DFT results

[OFR2] Ag4Bi3SbO4S4 (I4mm) (remark: doubtful: it includes the strain energy of another functional's geometry): energy of mixing from AgBiOS and AgSbOS in the P4/nmm structure = -7.196 meV/atom